Compound; Theory; Remark; Log10 of the rate constant in cm³ molecule⁻¹ s⁻¹ (100 °C, high-pressure limit); Log10 of the rate constant in cm³ molecule⁻¹ s⁻¹ (200 °C, high-pressure limit); Log10 of the rate constant in cm³ molecule⁻¹ s⁻¹ (300 °C, high-pressure limit); Log10 of the rate constant in cm³ molecule⁻¹ s⁻¹ (400 °C, high-pressure limit)
the gas-phase abstraction MoOCl4 + CH3 → MoOCl3 + CH3Cl; transition-state theory with Eckart tunneling on r2SCAN-D4//ωB97X-D3(BJ); "not checked against measurements; overstated, as the saddle lies below the reactants"; -9.7; -10.0; -10.2; -10.4